Computed values

formula, symmetry, method, bulk modulus K [GPa]
BeCdHg2Te4, I-4, PET-OMat-S (machine-learned potential), 38
Ba3SrAg4Te6, Cm, DFT-PBEsol, 39